HSE06 gives potassium monouranate (K2UO4) [I4/mmm] a calculated widest gap near the Fermi level of 3.991 eV and a calculated gap between filled and empty levels of 3.991 eV.